First-principles data

We ran r2SCAN+rVV10 on SrSi6N8 (010) on a Li2Te (111) substrate and found that its W_sep is 0.720 J m⁻², its shortest distance across the interface is 1.89 angstrom and its potential step due to the interface dipole is 3.11 eV.
We ran r2SCAN+rVV10 on TaAs (101) on an Au (111) substrate, lattice match 2 and found that its W_sep is 2.27 J m⁻², its shortest distance across the interface is 2.47 angstrom and its V_CPD is -0.621 eV.
We ran r2SCAN+rVV10 on GaS (0001) on an InAs (110) substrate and found that its W_sep is 0.202 J m⁻², its shortest distance across the interface is 3.51 angstrom and its potential step due to the interface dipole is -0.0780 eV.
When Mg4Nb2O9 (0001) on a WSe2 (0001) substrate is calculated with r2SCAN+rVV10, the W_sep is 0.430 J m⁻², the shortest distance across the interface is 2.85 angstrom and the potential step due to the interface dipole is -0.00181 eV.